## CsRbOsO4 in I-4
r2SCAN+rVV10 shifted to the HSE06 gap results
E<sub>onset</sub> (direct absorption, α = 1/μm): 3.06 eV
calculated absorption edge offset above E<sub>g</sub>: 0.18 eV
E<sub>onset</sub> (direct absorption, α = 10/μm): 3.21 eV
α<sub>dir</sub>(589 nm): 0.00 per μm
ideal solar cell efficiency for a 0.5 μm thick absorber with direct absorption only: 2.9 %